Calculated properties

Task: estimate the r2SCAN ΔSCF on r2SCAN+rVV10 geometries result for a surface Hf atom (bonded to 6 O, and to N of the adsorbate; 1.5 Å below the adsorbate-free surface's top heavy atom) beside the adsorbed product of the step O-H* + O-Hf(NMe2)3* → (O)2Hf(NMe2)2* + HNMe2 (earlier: Hf(NMe2)4 binds at O-H and loses NMe2 as HNMe2) on hydroxylated ($\bar{1}$11) face of monoclinic-phase HfO$_2$ bearing 2.3 terminal and 2.3 bridging OH groups per square nanometer (0.76 nm⁻² coverage) (remark: its lab check passed, but had no case like this; its calibration, in a metal, may not carry over; the product may have lower forms; less sure for a transition metal in a compound).
Answer: core-level Hf 4f7/2 binding energy (from the vacuum level of the adsorbate-free surface, calibrated to one measured line) 21.25 eV

Task: estimate the r2SCAN ΔSCF on r2SCAN+rVV10 geometries result for a Hf atom (in HfI3; bonded to 3 I, and to O of the surface) of reacted HfI4 (split into HfI3 (on O) and I (on Si)) on CH$_3$-terminated amorphous SiO$_2$ (4.1 Si-CH$_3$ nm⁻²) (0.69 nm⁻² coverage) (remark: its lab check passed, but had no case like this; one small patch, and a learned potential made the glass; its calibration, in a metal, may not carry over; other products may be lower; less sure for a transition metal in a compound).
Answer: core-level Hf 4f7/2 binding energy (from the vacuum level of the adsorbate-free surface, calibrated to one measured line) 22.12 eV